Task: estimate the DFT-PBE result for tetragonal Cd$_2$Se$_3$Zn (space group No. 119) ((001) in-plane biaxial strain of +2%).
Answer: average electron effective mass 0.06 m0

Q: What does DFT-PBE give for trigonal AlP$_2$Sc (space group No. 156)?
A: The average electron effective mass is 0.79 m0.